Simulation summary

Task: estimate the DFT-PBEsol result for Pt3Li2 (P-3m1).
Answer: calculated band gap 0.0 eV

Task: estimate the N12-SX result for intermetallic Hf2LiGa (Fm-3m, no. 225).
Answer: calculated band gap 0.0 eV

Q: What does DFT-HSE06 give for Ag2SSe3Y2 (Cm, no. 8)?
A: The calculated band gap is 2.7 eV.

Task: estimate the DFT-HSE06 result for alpha-cristobalite GeO2 (P41212) (+3% biaxial strain in the (110) plane).
Answer: calculated band gap 5.5 eV
When unstrained GeO2 (amorphous) is measured, the optical gap is 5.6 eV (absorption edge, fused glass).

Q: What does HSE06+D3(BJ) give for I6PtSe2 (P-1, no. 2) (fixed PtSe2Br6 cell)?
A: The calculated band gap is 1.4 eV.

Task: estimate the DFT-HSE06 result for intermetallic SrMgZn2 (R-3m, no. 166) (fixed SrMgCu2 cell).
Answer: calculated band gap 0.0 eV

Task: estimate the DFT-HSE06 result for intermetallic CoPt2Ni (P2/m, no. 10) (under biaxial strain of +1.2% in the (001) plane).
Answer: calculated band gap 0.0 eV

Task: estimate the sX-LDA result for LuO7ScSi2 (C2, no. 5).
Answer: calculated band gap 6.5 eV

Task: estimate the PBEsol0+SOC result for Se2Te5Zn7 (R3m, no. 160).
Answer: calculated band gap 1.8 eV

Q: What does DFT-HSE06 give for Co2GeSiY2 (Imma, no. 74)?
A: The calculated band gap is 0.0 eV.

Task: estimate the PBEsol+DMFT result for intermetallic Co2Pt8ZnCd (I4/mmm, no. 139) (5 GPa).
Answer: calculated band gap 0.0 eV

Q: What does B3LYP+SOC give for Al2Ge2O7 (C2/m, no. 12)?
A: The calculated band gap is 6.0 eV.

Task: estimate the DFT-HSE06 result for cesium tungsten bromide (CsWBr6) (R-3m, no. 166) (+4.5% biaxial strain in (0001), no Poisson relaxation).
Answer: calculated band gap 0.0 eV

Task: estimate the MVS result for intermetallic RuNiCu (P3m1, no. 156).
Answer: calculated band gap 0.0 eV

Task: estimate the DFT-HSE06 result for intermetallic Ti3MoRu2 (Cmmm, no. 65).
Answer: calculated band gap 0.0 eV

Task: estimate the DFT-HSE06 result for CaCdOSe (P6_3mc, no. 186).
Answer: calculated band gap 2.1 eV

Task: estimate the DD-r²SCANH result for ordered CaS0.5Te0.5 (R-3m, no. 166).
Answer: calculated band gap 2.7 eV

Task: estimate the DFT-HSE06 result for yttrium copper silicide (YCuSi) (P-6m2, no. 187).
Answer: calculated band gap 0.0 eV

Task: estimate the r²SCAN+D3(BJ) result for CsIO6Ti (P312, no. 149) (-3% biaxial strain in (0001), no Poisson relaxation).
Answer: calculated band gap 2.9 eV

Q: What does DFT-HSE06 give for rubidium vanadium iodide (RbVI3) (P6_3/mmc, no. 194) (remark: not the ground state)?
A: The calculated band gap is 3.3 eV.

Q: What does HSE06+D3(BJ) give for Bi4S3 (R-3m) (on the lattice of Bi4Se3)?
A: The calculated band gap is 0.0 eV.

Task: estimate the DFT-PBEsol result for AsGaIn2N2 (P3m1, no. 156) ([1-100], [11-20] shear strain component = +3%).
Answer: calculated band gap 0.0 eV

Task: estimate the DFT-HSE06 result for IrBiSe (P213).
Answer: calculated band gap 1.2 eV

Q: What does HISS give for intermetallic ScZrRhCu (F-43m, no. 216) (under biaxial strain of +2.25% in the (001) plane)?
A: The calculated band gap is 0.0 eV.